Calculated properties

Crystal; Space group; Method; Calculated electronic band gap [eV]
Fr2K2OI2; I4/mmm; HSE06; 2.36